* Zr2Si2SeS (P4mm): HSE06 (remark: doubtful: it includes the strain energy of another functional's geometry) enthalpy of mixing ΔH_mix from the P4/nmm end members ZrSiS and ZrSiSe 10.10 meV per atom
* Zr4Si4SeS3 (I4mm, #107): SCAN+rVV10 enthalpy of mixing ΔH_mix from the P4/nmm end members ZrSiS and ZrSiSe 9.894 meV per atom